DFT results

formula; symmetry; system; functional; density of states within about 0.4 eV of the Fermi level [states/eV per atom]
W3Ta2S5Se5; Cm; tellurium incorporated on the selenium sublattice (site 1 of 5), 1 in 15; r2SCAN+D3(BJ); 0.227
AgYCa2; P4mm; neutral vacant silver site, 32-atom cell; r2SCAN; 1.045